DFT results

1. ordered Ti<sub>3</sub>In<sub>0.25</sub>Ga<sub>0.75</sub> (Pmmm): r2SCAN 3d orbital population per Ti atom (occupied states) 2.9, barycentre of the filled part of the Ti 3d band referenced to the Fermi energy -1.30 eV, 5s orbital population per In atom (occupied states) 1.2, barycentre of the filled part of the In 5s band referenced to the Fermi energy -6.56 eV, 5p orbital population per In atom (occupied states) 2.8, barycentre of the filled part of the In 5p band referenced to the Fermi energy -2.52 eV
2. La3Y4In4 (Immm): r2SCAN 5s orbital population per In atom (occupied states) 1.2, barycentre of the filled part of the In 5s band referenced to the Fermi energy -5.55 eV, 5p orbital population per In atom (occupied states) 2.5, barycentre of the filled part of the In 5p band referenced to the Fermi energy -1.42 eV